DFT results

Compound, Symmetry, System, Theory, Calculated energy band gap [eV]
MgGa6Al, P4/mmm, at 7.5 GPa, HSE, 0.0